compound; system; functional; remark; result
polar orthorhombic (Pca21) ZrO2 with Al on 3.12% of the cation sites and H on 1.56% of the anion sites; stress-free, one quasi-random Zr31AlO63H cell, uniform polarization reversal through the tetragonal structure; r²SCAN+rVV10; -; "volume per cation site at the transition state 33.85 Å^3; calculated bandgap energy (at the transition state) 4.42 eV"
layered hexagonal (held flat) GaN with In on 8.33% of the cation sites; clamped to the wurtzite phase's (0001) plane at +2% biaxial strain, one quasi-random Ga44In4N48 cell; r²SCAN+rVV10; -; "volume/cation 22.72 Å^3; c/a lattice parameter ratio 1.499; mean in-plane stress (tensile positive) -8.3 GPa"
Al-doped zinc-blende ZnO (12.5% of cation sites) with 6.25% compensating cation vacancies; stress-free, one quasi-random Zn39Al6O48 cell; r²SCAN+rVV10; -; volume/cation 22.89 Å^3
zinc and tungsten co-doped o-Hf0.5Zr0.5O2 (Pbcn), dopant contents 6.25% Zn and 6.25% W of cation sites; stress-free, one quasi-random Hf14Zr14Zn2W2O64 cell; r²SCAN+rVV10; -; volume/cation 36.20 Å^3
Hf0.5Zr0.5O2 + 6.25 at.% Al + 6.25 at.% Ta (cation basis), orthorhombic Pbca, antipolar; clamped to the polar phase's (001) plane at 0% biaxial strain, in its own lowest orientation, one quasi-random Hf14Zr14Al2Ta2O64 cell; r²SCAN+rVV10; -; "volume/cation 32.64 Å^3; mean in-plane stress (tensile positive) 0.2 GPa"
polar orthorhombic (Pca21) HfO2 with Mg on 3.12% of the cation sites and Ta on 6.25% of the cation sites; stress-free, one quasi-random Hf29Ta2MgO64 cell, lowest unconstrained path found for polarization reversal in 32 formula units; r²SCAN+rVV10; -; "volume per cation site at the transition state 32.65 Å^3; calculated bandgap energy (at the transition state) 4.27 eV"
polar Pca2₁ ZrO2 with cation-site fractions of 3.12% Ga and 3.12% V; stress-free, one quasi-random Zr30GaVO64 cell, uniform polarization reversal with oxygen crossing the cation planes, through Pbcm; r²SCAN+rVV10; -; "volume per cation site at the transition state 32.77 Å^3; calculated bandgap energy (at the transition state) 2.10 eV"
Pca2₁ Hf0.5Zr0.5O2 with 12.5% Y on cation sites, compensated by vacancies on 3.12% of O sites; (001) film at 0% biaxial strain, one quasi-random Hf14Zr14Y4O62 cell, lowest unconstrained path found for polarization reversal in 32 formula units; r²SCAN+rVV10; -; "volume per cation site at the transition state 34.63 Å^3; calculated bandgap energy (at the transition state) 3.97 eV"
Pca2₁ Hf0.5Zr0.5O2 with 12.5% Al on cation sites, compensated by vacancies on 3.12% of O sites; clamped to the polar phase's (001) plane at -2% biaxial strain, in its own lowest orientation, one quasi-random Hf14Zr14Al4O62 cell; r²SCAN+rVV10; -; "volume/cation 32.78 Å^3; mean in-plane stress (tensile positive) -0.1 GPa"
polar orthorhombic (Pca21) ZrO2 with Sc on 3.12% of the cation sites and H on 1.56% of the anion sites; stress-free, one quasi-random Zr31ScO63H cell; r²SCAN+rVV10; -; "volume/cation 33.85 Å^3; mean anion polar displacement (fluorite reference) 0.285 Å"
polar orthorhombic (Pca21) HfO2 with Y on 3.12% of the cation sites and H on 1.56% of the anion sites; stress-free, one quasi-random Hf31YO63H cell, uniform polarization reversal through the tetragonal structure; r²SCAN+rVV10; -; "volume per cation site at the transition state 33.26 Å^3; calculated bandgap energy (at the transition state) 5.11 eV"
La+P co-substituted Hf0.5Zr0.5O2 with the tetragonal P42/nmc structure (cation-site fractions: 3.12% La, 3.12% P); stress-free, one quasi-random Hf15Zr15LaPO64 cell; r²SCAN+rVV10; -; volume/cation 33.65 Å^3
zincblende ZnO with 8.33% of the anion sites occupied by S; stress-free, Zn48O44S4 cell; r²SCAN+rVV10; -; volume/cation 24.38 Å^3
polar Pca2₁ ZrO2 with cation-site fractions of 6.25% Sr and 12.5% Nb; stress-free, one quasi-random Zr26Nb4Sr2O64 cell, uniform polarization reversal through the tetragonal structure; r²SCAN+rVV10; the tetragonal structure is distorted; "volume per cation site at the transition state 34.42 Å^3; calculated bandgap energy (at the transition state) 3.43 eV"
polar orthorhombic (Pca21) Hf0.75Zr0.25O2 with Ca on 6.25% of the cation sites and compensating vacancies on 3.12% of the O sites; stress-free, one quasi-random Hf23Zr7Ca2O62 cell, uniform polarization reversal through the tetragonal structure; r²SCAN+rVV10; the tetragonal structure is distorted; "volume per cation site at the transition state 33.74 Å^3; calculated bandgap energy (at the transition state) 4.27 eV"
antipolar orthorhombic (Pbca) Hf0.5Zr0.5O2 with Ca on 3.12% of the cation sites and W on 3.12% of the cation sites; stress-free, one quasi-random Hf15Zr15CaWO64 cell; r²SCAN+rVV10; -; volume/cation 33.31 Å^3